First-principles data

Task: estimate the DD-r²SCANH with spin-orbit coupling result for CaKSb (space group Pnma).
Answer: difference between the lowest direct and fundamental band gaps (E_dir − E_g) in DD-r2SCANH 0.01 eV

Task: estimate the DD-r²SCANH with spin-orbit coupling result for defect chalcopyrite mercury gallium telluride.
Answer: difference between the lowest direct and fundamental band gaps (E_dir − E_g) in DD-r2SCANH 0.00 eV

Q: What does DD-r²SCANH with spin-orbit coupling give for HfRbFrF6 (space group P3m1)?
A: The difference between the lowest direct and fundamental band gaps (E_dir − E_g) in DD-r2SCANH is 0.03 eV.

Q: What does DD-r²SCANH with spin-orbit coupling give for Ca3BiI3 (space group Pm-3m)?
A: The difference between the lowest direct and fundamental band gaps (E_dir − E_g) in DD-r2SCANH is 0.00 eV.

Task: estimate the DD-r²SCANH with spin-orbit coupling result for K3Bi2O2F5 (space group P4/nmm).
Answer: difference between the lowest direct and fundamental band gaps (E_dir − E_g) in DD-r2SCANH 0.00 eV

Q: What does DD-r²SCANH with spin-orbit coupling give for KSbSe2 (space group C2/c)?
A: The difference between the lowest direct and fundamental band gaps (E_dir − E_g) in DD-r2SCANH is 0.06 eV.

Q: What does DD-r²SCANH with spin-orbit coupling give for BiB3S6 (space group R3)?
A: The difference between the lowest direct and fundamental band gaps (E_dir − E_g) in DD-r2SCANH is 0.04 eV.

Task: estimate the DD-r²SCANH with spin-orbit coupling result for Bi2SrS4 (space group Pnma).
Answer: difference between the lowest direct and fundamental band gaps (E_dir − E_g) in DD-r2SCANH 0.00 eV